Computed values

At the HSE03 level, the (010) face of Au₃In₂Sn [P2₁/m, monoclinic] (3.8 Å thin film) shows a theoretical band gap E_g of 0.00 eV. According to r2SCAN, the (100) face of Rb₂PdH₂ [I4/mmm, tetragonal] (10.6 Å thin film) (remark: doubtful) has a WF of 2.30 eV. According to r2SCAN, Ga-site Ag (Ag_Ga) in L12 Fe₃Ga (1/8 substitution) has a cell parameter a of 3.658 angstrom, an average distance from the dopant site to its 12 nearest neighbors of 2.632 angstrom and a relative change in mean atomic volume of 1.401 %. At the HISS+SOC level, the (010) surface of CdZn3Te4 [Cm] (6.5 Å film) shows an E_vac − E_VBM of 5.84 eV. According to PBEsol, MgZn₂Ga₂O₆ [Cm, monoclinic] has a harmonic average of the effective mass of holes over crystal directions of 0.940 mₑ. At the r2SCAN level, W-site Mn (Mn_W) (next to 3 Mo, 4 Ta and 7 W) in Ta₂W₄Mo [R3̄m, rhombohedral] (1/16 substitution) shows an energy of substitution of 0.77 eV. At the LDA level, BaCuSn [C2/m, monoclinic] shows a near-Fermi-level density of states (DOS, window half-width ≈ 0.2 eV) of 0.597 states/eV per atom. At the PBEsol level, Ag4Hg2SiGeS6Te2 [Pm] shows an alloy formation enthalpy from the Cm parent compounds Ag₂HgGeS₃Te and Ag₂HgSiS₃Te of 0.778 meV atom⁻¹. According to r2SCAN+rVV10, the (100) face of BaAuNiSn₂ [P4/nmm, tetragonal] (9.4 Å thin film) (remark: doubtful) has a near-Fermi-level density of states (DOS, window half-width ≈ 0.2 eV) of 0.703 states/eV per atom. At the PBEsol level, the (001) face of IrSbAs [P2₁/c, monoclinic] (8.8 Å thin film) shows a WF of 4.74 eV. At the r2SCAN level, Sr₃Zn₃Si₂Ge [R32, rhombohedral] shows a formation energy of -0.53 eV atom⁻¹. At the rev-vdW-DF2 level, a neutral S-on-Sb antisite (S_Sb) (site 3 of 3) in SbS [P3̄m1, trigonal] (36-atom supercell) (remark: doubtful) shows a total magnetization of the cell of 0.452 μ_B and a largest atomic spin magnetic moment of 0.021 μ_B. According to r2SCAN, the (100) face of RbCa₂Cl₅ [Immm, orthorhombic] (6.3 Å thin film) has an E_vac − E_VBM of 6.54 eV. At the MEAM (force field) level, Mo₂Pd₃ [I4/mmm, tetragonal] (remark: doubtful: it relaxed to a cell whose proportions differ from the given one's by over 8%; without LO-TO splitting) shows a highest Γ-point phonon frequency of 283 1/cm. According to PBEsol, MgIn₃Sn₂ [Cmmm, orthorhombic] has a cell volume per atom of 25.0 Å³ per atom. According to HSE06, a neutral vacant Se site (Va_Se) (site 6 of 6) in Mg₃CdZn₂Se₆ [Cm, monoclinic] (relative to the pure elements, supercell of 36 atoms) (remark: doubtful: it includes the strain energy of another functional's geometry) has a defect formation energy of 4.13 eV. According to WC, Ti₆O [Cmmm, orthorhombic] has a near-Fermi-level density of states (DOS, window half-width ≈ 0.2 eV) of 0.792 states/eV per atom. According to r2SCAN, the (112̄0) face of CoNiSn₄ [R3̄m, rhombohedral] (6.5 Å thin film) has a surface energy γ of 0.90 J/m². At the r2SCAN level, Sb-site Ge (Ge_Sb) (site 1 of 4) in Al₇P₂AsSb₄ [R3m, rhombohedral] (1/16 substitution) (remark: doubtful: the moment doesn't fit the electron count, so bands are partly filled on this k-mesh) shows a total magnetization of the cell of 0.555 μ_B and a largest atomic spin magnetic moment of 0.059 μ_B. At the HSE06+D3 level, SeO₂ [P2₁2₁2₁, orthorhombic] shows a cell parameter a of 4.329 angstrom, a lattice parameter b of 5.228 angstrom and a lattice parameter c of 8.029 angstrom. At the r2SCAN level, the (0001) face of C40 NbGe₂ (11.3 Å thin film) shows an average distance from each atom to its closest neighbor of 2.608 angstrom, a slab thickness d between the centres of the outermost atoms of 9.364 angstrom and a shortest interatomic contact of 2.571 angstrom. At the HSE06 level, Fe₃Al₅ [P4/mmm, tetragonal] shows a theoretical band gap E_g of 0.00 eV. At the HSE06 level, the (100) face of Ti₅In₂Bi [I4/mmm, tetragonal] (4.2 Å thin film) shows a theoretical band gap E_g of 0.00 eV. According to HSE06@PBE, Tl3AsSe3 [R3m] has a theoretical band gap E_g of 1.20 eV. Experiment gives it a band gap of 1.3 eV. At the BEEF-vdW level, a 2D sheet of NbMo₂SSe₅ [Cm, monoclinic] (1-layer) (remark: doubtful) shows a WF of 5.72 eV. According to HSEsol, the (101̄0) face of AuBi [P6₃/mmc, hexagonal] (11.9 Å thin film) has a theoretical band gap E_g of 0.00 eV. At the HSE06 level, Au substituting for In (site 2 of 2) in γ-InSe [R3m] (1 in 14) (remark: doubtful) shows a theoretical width of the largest electronic gap close to E_F of 0.493 eV. As measured, undoped InSe (rhombohedral, R3m) has a band gap of 1.32 eV (indirect). According to HSE06, the (010) face of YbBr₂ [Pbca, orthorhombic] (13.5 Å thin film) (remark: doubtful) has an E_vac − E_VBM of 6.36 eV. At the r2SCAN+rVV10 level, Si-site Fe (Fe_Si) in SiO₂ [I4̄2d, tetragonal] (6.25% Fe doping) shows a total magnetization of the cell of 4 μ_B and a largest atomic spin magnetic moment of 3.088 μ_B. According to r2SCAN+SOC, As substituting for Pd in TaPd [P4/nmm] (1 in 16) (remark: doubtful: it includes the strain energy of another functional's geometry) has an energy of substitution of 0.61 eV. At the HSE06 level, InAu₃Sn₃ [R3̄, rhombohedral] (remark: doubtful: it includes the strain energy of another functional's geometry) shows a formation energy of -0.04 eV atom⁻¹. At the HSE06 level, Ge-site Si (Si_Ge) in Cu₂ZnGeTe₄ [I4̄2m, tetragonal] (1/4 substitution) shows a theoretical width of the largest electronic gap close to E_F of 0.463 eV and a theoretical energy of the lowest unoccupied state relative to the highest occupied state of 0.463 eV.